Computed values

HSE06 on r2SCAN+rVV10 geometries predicts that La-substituted m-phase Hf0.5Zr0.5O2 (P21/c) with a La cation fraction of 18.8% and a compensating O-vacancy fraction of 4.69% (no applied stress, one SQS realization with cell contents Hf13Zr13La6O61) (remark: not checked against measurements) has a theoretical E_g (counting any defect levels) of 5.19 eV.
ωB97M-V//ωB97X-D3(BJ) gives the gas-phase dissociative ionization e⁻ + ZnMe(OAc) → Zn(OAc) + CH3⁺ + 2 e⁻ (remark: not checked against measurements) a thermochemical threshold at 0 K of 12.91 eV.
scalar-relativistic CCSD(T) predicts that the isolated neutral Te–Hg diatomic system (lowest-lying state found, measured from the free-atom dissociation limit) (remark: not checked against measurements) has an interaction energy at a separation of 2.6 Å of -0.034 eV.
PBE0-D3(BJ)//ωB97X-D3(BJ) predicts that the gas-phase EI fragmentation pathway AlHFCl + e⁻ → AlHF + Cl⁺ + 2e⁻ (remark: not checked against measurements) has a thermochemical threshold at 0 K of 17.93 eV.
r2SCAN+rVV10 predicts that the reaction SiH2Cl2(g) → SiH2Cl* + Cl* (dissociative adsorption) at the two atoms of one dimer (bare Si and bare Si) on H-precovered Si(001)-(2×1), reaction site excepted, with one C atom in the subsurface directly under the site (2.36 nm² surface cell) has a product-state bond length of the newly formed Si–Si bond of 2.33 Å and a Cl-Si bond length of the newly formed bond in the product of 2.09 Å.
RPBE + harmonic transition-state theory on rescaled r2SCAN geometries and vibrations gives migration of the oxygen interstitial in Ru (#194) (along [001], the fastest diffusion direction) (remark: the same calculation in r2SCAN missed its lab check on diffusivities; reaching this path from the most stable site may cost more) a log₁₀ D (D in m²/s) at 100 °C of -19.8, a log₁₀ D (D in m²/s) at 400 °C of -13.9, a log₁₀ D (D in m²/s) at 800 °C of -11.1, an effective activation energy of diffusivity, −k_B d(ln D)/d(1/T), at 400 °C of 0.99 eV and a log10 of the diffusion pre-exponential factor D_0 (m²/s) at 400 °C of -6.5.
r2SCAN+rVV10//rev-vdW-DF2 predicts that the reaction NH3* → NH2* + H* on Mo(110) precovered with 1.1 PhEt per nm² (1.75 nm² cell, PhEt: ethylbenzene) (remark: the same calculation in rev-vdW-DF2 missed its lab check on clean surfaces' barriers; any barrier to entering the layer is left out) has a transition-state energy referenced to the vapour-phase reactant of -0.33 eV.
optB88-vdW//rev-vdW-DF2 predicts that the elementary step SiCl2I* → SiCl2* + I* on the Si-terminated (011) surface of PtSi (axes b < a < c) (remark: the same calculation in rev-vdW-DF2 missed its lab check) has an activation energy from the adsorbed reactant of 0.18 eV.
PBEsol gives migration of the nickel interstitial in MgO (#225) (path: the lowest for long-range travel, charge 0) (remark: not checked against measurements) a lowest eigenvalue of the saddle-point elastic dipole tensor relative to the orientation-averaged ground state (positive for lattice expansion) of -5.6 eV, a middle principal value of the elastic dipole difference between the transition state and the orientational average of the ground state, positive for expansion of -2.2 eV and a largest principal value of the saddle-point elastic dipole tensor relative to the orientationally averaged ground-state dipole tensor (positive for lattice expansion) of 5.4 eV.
HSE06 gives a Zn_Sc center in ordered Sc0.125Al0.875N (#8) (ordered alloy, elemental reference states for all atomic chemical potentials) (remark: a hybrid suits this metal reservoir poorly; not checked against measurements) an E_form (E_F at midgap) of 3.37 eV, a favored charge state for the Fermi level at the gap center of -1 e, a charge-state 0 formation energy (E_F at the VB maximum) of 4.95 eV and a charge-state -1 formation energy (E_F at the VB maximum) of 6.05 eV.
RPBE gives a Ge_Al center in L12 Al3Sc (remark: not checked against measurements) a relaxation volume of 0.2 Å3, a (dE_f/dε_∥)_min over orientations, (001) biaxial strain, tension positive of -9 meV/%, a maximum dE_f/dε over defect orientations for biaxial tensile strain in the (001) plane of 14 meV/%, a rate of change of the formation energy with uniaxial-stress tensile strain along [100], lowest value over orientations of -13 meV/% and a strain derivative of the defect formation energy for uniaxial stress along [100] (tensile strain positive), maximum over defect orientations of 6 meV/%.
LAK on r2SCAN geometries predicts that a Ga atom (bonded to 4 O; 2.69 Å from the defect) at interstitial H (charge -1; as H on metal; nearest metals Ga at 1.8 Å, In at 1.9 Å, Ga at 2.7 Å, Zn at 3.0 Å and In at 3.1 Å) in amorphous InGaZnO4 (remark: such values missed their lab check; a learned potential made the glass; usually not the lowest form at this charge; the sign means little, as η is near 1) has a ⁷¹Ga quadrupole coupling constant (C_Q) of 19.2 MHz.
r2SCAN predicts that wurtzite AlN alloyed with Mg and W at 12.5% and 4.17% of the cation sites, respectively (no applied stress, one SQS realization with cell contents Al40Mg6W2N48) (remark: the same calculation in r2SCAN+rVV10 missed its lab check) has a kt² of 10.1 %.
r2SCAN+rVV10 predicts that Y in place of Zr paired with a vacancy of O at the 180° domain wall on (010) in polar orthorhombic (Pca21) ZrO2 (with the tetragonal pattern kept and the polar layers in register, charge +1, defect at (0, 0, 0) and (0.25, -0.25, -0.25) of the non-polar parent's cell, 3-fold O site, one defect per 54 Å² of wall) (remark: not checked against measurements; uncorrected for its images' field, which can attract the wall; the defect changes its form as the wall passes) has a magnitude of the energy change of the defect from one domain to the other of 0.032 eV.
r2SCAN predicts that oxygen interstitial close to the amorphous SiO2/amorphous InGaZnO4 interface (within amorphous InGaZnO4 at 6.2 Å from interface 2, bonding changes from 1 In + 1 O + 1 Zn at charge +2 to 2 Ga + 1 In + 1 Zn at charge -2) (remark: one site in one model; shallow levels aren't counted; includes a wider rearrangement of the stack; the defect moves or rebonds away from this site; its depth differs with its charge) has a stable charge state q at E_F = E_V (amorphous InGaZnO4) of 2 e and a stable charge q with the Fermi energy at the amorphous InGaZnO4 conduction-band edge of -2 e.
rev-vdW-DF2 gives hexagonal VSi2 a harmonic formation enthalpy at 298 K of -0.439 eV atom⁻¹.
PBEsol ΔSCF on HSE06 geometries gives a Si atom (bonded to 1 O at 1.62 Å, 1 N at 1.75 Å and 2 Si at 2.30 to 2.38 Å; 1.8 Å from the defect's centre; 0.8 Å into the Si from the interface) at an N dangling bond (backed by two Si) (charge 0; spin moment 1 μB; 0.2 Å into the Si from the interface) in a stack of N-incorporated SiO2 on Si(110) (remark: atoms' shifts narrowly missed their lab check; one small model of the interface; the mean of any spin-split line; the defect has rebonded away from its first site; the frozen core made Si's shifts 12% too large in test molecules) a Si 2p core-level shift relative to the mean binding energy inside defect-free Si of 1.18 eV.
HSE06 predicts that TiOsSi (#46) (structure optimized with r2SCAN, axes chosen so that b > a > c) has a ρ₀λ product along a (constant mean free path approximation) of 28.3 ×10⁻¹⁶ Ω m², a ρλ along the b axis at constant λ of 71.6 ×10⁻¹⁶ Ω m², a ρ₀λ product along c (constant mean free path approximation) of 70.2 ×10⁻¹⁶ Ω m² and a resistivity-mean free path product ρλ in the constant-λ approximation (from the orientationally averaged conductivity) of 47.2 ×10⁻¹⁶ Ω m².
rev-vdW-DF2 gives SiH2Cl2 adsorbate on the clean (110) surface of tungsten (adsorbed as the whole molecule, 0.88 per square nanometre) (remark: the same calculation in r2SCAN+rVV10 missed its lab check; at best metastable, as a reacted form is lower in r2SCAN+rVV10) an adsorption energy, defined as E(adsorbate/surface) − E(surface) − E(free adsorbate) of -2.74 eV.
r2SCAN gives a vacancy of As next to a vacancy of Ga in CuAu-I ordered InGaAs2 (P-4m2) (an ordered alloy, in its lowest form at each charge) (remark: not checked against measurements) an Ω_rel at q = 0 of 1.9 Å3, a formation energy sensitivity to equibiaxial tensile strain in the (001) plane for the defect with charge 0, ∂E_form/∂ε of -32 meV/%, a min. dE_f/dε over orientations (uniaxial stress ∥ [100], tetragonal cell, tensile ε > 0, q = 0) of -34 meV/% and a strain coefficient of the formation energy (tension positive) for uniaxial loading along [100] of the tetragonal cell with free lateral relaxation, most positive over orientations, charge 0 of 2 meV/%.
B2GP-PLYP-D3(BJ)//ωB97X-D3(BJ) predicts that gaseous AlCl(PH3) (name: chloro(phosphine)aluminium) (remark: not checked against measurements) has an IP_vert of 8.31 eV, an adiabatic IP of 7.47 eV, an AEA of 0.14 eV and an anion VDE of 0.50 eV.
HSE06 predicts that a Fe_Hf center in baddeleyite-type HfO2 (charge 0, spin 2, about C1 symmetry, nucleus: O with 1 Fe at 1.89 Å and 2 Hf at 2.08 to 2.09 Å, 1.89 Å from the atom with the most spin) (remark: the ground state is unsure) has a ¹⁷O principal hyperfine coupling constant (smallest in magnitude) of 5.15 MHz, a principal component of A(¹⁷O) with the second-largest magnitude of -7.18 MHz, a largest-magnitude principal value of the ¹⁷O hyperfine tensor of -11.6 MHz and a core-polarisation term of the isotropic ¹⁷O HFCC of -2.31 MHz.
ωB97M-V/SMD//B3LYP-D4 gives aqueous-phase scission of the silicon–germanium bond in SiH2(OH)-GeH3 (a molecular model for SiGe) by the F⁻ ion (associative attack at 1 molar etchant, with 3 more water molecules included explicitly) (remark: this method missed its lab check) a G_rel of the reactant complex (RC) at 25 °C, with the infinitely separated reactants set to zero of 22.3 kJ/mol, a free-energy difference at 25 °C (first intermediate, an adduct, minus separated reactants) of 28.7 kJ/mol, a Gibbs free energy change ΔG on going from the separated reactants to the second TS (Si–Ge scission) at 25 °C of 30.4 kJ/mol, a ΔG of the second intermediate vs. separated reactants (bond broken, new group bound to the center, 25 °C) of 20.3 kJ/mol, a ΔG‡ for H transfer via TS3 measured from the separated reactants at 25 °C of 25.0 kJ/mol and a relative Gibbs energy of the post-reaction complex (25 °C, separated reactants as zero) of -53.5 kJ/mol.
r2SCAN+rVV10 predicts that the polar Pca2₁ phase of HfO2 with 3.12 cat.% Ba and compensating vacancies on 1.56% of O sites ((001) layer under equibiaxial strain of 0%, one Hf31BaO63 special quasi-random cell, domain-wall-free switching through Pbcm with oxygen displaced across the cation layers) has a mean distance moved by the anions relative to the cations of 0.670 Å and an effective charge per anion over the polarization reversal path of -2.05 e.
transition-state theory on optB88-vdW//r2SCAN+rVV10 gives the reaction C3H7Cl2Si* → C3H7* + Cl2Si* at a full inhibitor layer of trichloro(propyl)silane (bound by Si(nPr)Cl3 → SiC3H7Cl2* + Cl*; 2.0 per nm²) on pristine Cu(111) (1.48 nm² supercell) (remark: r2SCAN+rVV10 missed its lab check on layers' densities and losses; an unconfirmed saddle; with estimated vibrations) an Arrhenius E_a of the forward reaction at 250 °C of 1.58 eV, a log10 k_fwd (k_fwd in s⁻¹) at 250 °C of -1.7 and a log10 of forward reaction events per site per second at 250 °C, disregarding the reverse reaction of -1.7.
optB88-vdW//r2SCAN+rVV10 predicts that the reaction Mo(CO)6 → MoC6O6(NH2)* (in which the surface's Si-N bond parts, with what it took from the surface in brackets) on amorphous Si3N4 with 4.3×10¹⁴ cm⁻² NH2 and 4.3×10¹⁴ cm⁻² NH (1.16 nm² supercell) (remark: r2SCAN+rVV10 missed its lab check on barriers; its edge-sharing tetrahedra may be unusually reactive; one patch of a glass that a learned potential made; the slab has a lower form) has an activation energy from the adsorbed state of 1.53 eV and a TS energy relative to separated reactants of 0.90 eV.
rev-vdW-DF2//r2SCAN+rVV10 gives the removal of one surface atom as SiCl2(g) on Si(100)-(2×1) passivated with one H per dimer atom, in which 5.1 H/nm² have been swapped for Cl (1.18 nm² surface cell) (remark: not checked against measurements; an upper bound) an E_removal (easiest site found, any ligands from the surface) of 4.89 eV.
HSE06 on r2SCAN geometries gives the four-layer hexagonal inclusion on (111) in CdSe (#216) (for the two interfaces together) (remark: not checked against measurements) a planar fault energy of -1.8 mJ/m².
r2SCAN-D4/SMD//B3LYP-D4 with no outer waters gives the aqueous-phase ligand exchange equilibrium [Au(NH3)(H2O)3]³⁺ + NH3 ⇄ [Au(NH3)2(H2O)2]³⁺ + H2O (remark: the same calculation in ωB97M-V/SMD missed its lab check; the method's mean absolute error on like measurements is 8.8 log units) a common logarithm of the equilibrium binding constant at 25 °C of 20.3.
scalar-relativistic CCSD(T) gives the isolated neutral Mn–Rb diatomic system (lowest-lying state found, unrestricted orbitals) (remark: unlike r2SCAN's) a net number of unpaired spins at a separation of 0.35 Å of 2, a net number of unpaired spins at a separation of 1.4 Å of 2, a net number of unpaired spins at a separation of 2.6 Å of 6, a net number of unpaired spins at a separation of 2.8 Å of 6 and a net number of unpaired spins at a separation of 3 Å of 6.
HSE06 on r2SCAN+rVV10 geometries gives the 180° DW on (010) in o-ZrO2 (Pca21) (with the tetragonal pattern reversed and the polar layers in register, which is locally Pbca, strained across the polar axis by +1.5% along a and 0% along b) (remark: not checked against measurements) a theoretical E_g (of a single domain, on the supercell's k-mesh) of 5.50 eV, a theoretical E_g (with the walls, on the supercell's k-mesh) of 5.44 eV, a VBM shift relative to a single domain of -0.01 eV and a conduction band edge energy referenced to the single-domain conduction band edge of -0.06 eV.
rev-vdW-DF2 predicts that O3 on Cl/Rh(111) at an Cl precoverage of 4.0 atoms/nm² (surface cell area 1.01 nm²) (remark: an adsorbed state may be short-lived; it may split as it lands) has a shortest interfacial O–Rh bond, adsorbate O to surface Rh of 1.96 Å and a longest O–O bond in the adsorbed species of 1.43 Å.